Simulation summary

| compound | theory | minimum interfacial distance [Å] | dipole potential step across the interface [eV] |
|---|---|---|---|
| I4/mcm Mo5Si3(101) on Pnnm FeP2(010) | r²SCAN+rVV10 | 2.35 | -0.722 |
| Fm-3m Al(100) on I-4 ZnIn2Se4(100) | r²SCAN+rVV10 | 2.42 | -1.01 |